When Ru6TaZr5 (Immm) is calculated with r2SCAN, the density of states at the Fermi level with spin-orbit coupling is 0.40 per eV per atom and the cohesive energy E_c including the spin-orbit interaction is 6.67 eV per atom.